Computed values

| formula | symmetry | method | result |
|---|---|---|---|
| lutetium hafnate | No. 12 | HSE | calculated direct gap Eg^dir 5.97 eV; calculated electronic band gap Eg with SOC included 5.75 eV |
| TiPt2Al7 | No. 139 | r²SCAN | heat of formation -0.76 eV per atom |